First-principles data

| compound | system | theory | remark | isotropic component of the boron-11 hyperfine interaction [MHz] | b(¹¹B) (A∥ = a + 2b) [MHz] |
|---|---|---|---|---|---|
| c-boron nitride | S_N–Va_N, charge +1, spin 1/2, about Cs symmetry, nucleus: B with 4 N at 1.55 to 1.57 Å, 2.45 Å from the atom with the most spin, mean of 2 alike | DFT-HSE06 | a lower, rearranged state exists; in a test radical the isotropic part was over 25% off the all-electron value | 8.29 | 1.04 |